Li2MgMn3O8 (R-3m, rhombohedral), neutral interstitial fluorine (F(i)), 28-atom cell by optB88-vdW -> calculated widest band gap in the vicinity of the Fermi level 0.690 eV, calculated energy of the lowest unoccupied state relative to the highest occupied state 0.000 eV